First-principles data

DFT-HSE06 run on wurtzite ZnO (space group P6_3mc, No. 186), nearest-neighbor Cu_{Zn}–V_{Zn} pair, charge -1, spin 1, about Cs symmetry, nucleus: Zn with 4 O at 1.95 to 2.03 Å, 3.22 Å from the atom with the most spin, mean of 2 alike finished: ⁶⁷Zn electric quadrupole coupling e²qQ/h = 10.3 MHz, EFG asymmetry parameter η = 0.63, local spin population from Voronoi analysis = 0.004 electrons, l = 0 projected spin population in the atom's PAW sphere = -0.001 electrons, d-orbital spin population in the atom's PAW sphere = 0.006 electrons
DD-PBE0 on HSE06 geometries run on InGaZnO4 (space group P2/m, No. 10), Rh_{Ga}, Ga and Zn ordered in rows, charge +1, spin 1/2, about Cs symmetry, nucleus: Zn with 4 O at 1.96 to 2.06 Å, 3.42 Å from the atom with the most spin, mean of 2 alike finished: ⁶⁷Zn electric quadrupole coupling e²qQ/h = 17.3 MHz, local spin population from Voronoi analysis = 0.006 electrons